Simulation summary

clean NiSi(010) slab (Miller indices referred to the Pnma cell with b shortest), surface Si atom (bonded to 4 Ni and Si; level with the surface's top heavy atom; one of 4 alike) | r2SCAN+rVV10 (remark: the thin slab distorts; the surface is metastable, as it has a lower form) | shortest bond length Si-Ni 2.22 Å | longest bond length Si-Ni 2.36 Å | bond length Si-Si 2.46 Å